DFT results

[r2SCAN+rVV10] N,N'-dimethyl-2,4-pentanediimine (enamine) adsorbed on α-cristobalite SiO2(101) with 4.9 single silanols per nm², coverage 0.61 per nm², intact (remark: at best metastable, as a reacted form is lower in r2SCAN+rVV10): closest H···N hydrogen-bonding contact, surface O-H as donor = 1.59 angstrom, largest adsorption-induced change in N-H bond length = -0.020 angstrom, largest adsorption-induced change in C-N bond length = 0.011 angstrom, largest Δd(C-C) on adsorption = 0.010 angstrom
[r2SCAN+rVV10] Me2S adsorbed on hydroxylated α-Al2O3(0001), with 15.3 bridging OH per nm², coverage 0.73 per nm², intact: closest H···S hydrogen-bonding contact, surface O-H as donor = 2.50 angstrom